Calculated properties

r2SCAN+rVV10 run on H-terminated Si(100)-(2×1) (one H per dimer atom), band of the C-O stretch of O bonded to C and Ir (mixed with the C-C stretch of CH bonded to two C; the higher in wavenumber of 2 such; 2 modes per cell) at the reacting site after the step Si-H* + Ir(acac)3 → Si-Ir(acac)2* + Hacac, A_cell = 1.2 nm² (remark: the product may have lower forms) finished: lowest harmonic normal-mode frequency within the band = 1551 cm-1, highest harmonic normal-mode frequency within the band = 1568 cm-1